DFT results

Compound	Space group	Functional	Remark	Mixing energy relative to Ag₄Sb₄Se₇S and Na₄Sb₄Se₇S in the R3m structure [meV per atom]
Na2Ag2Sb4Se7S	Cm	BLYP	doubtful: it includes the strain energy of another functional's geometry	0.365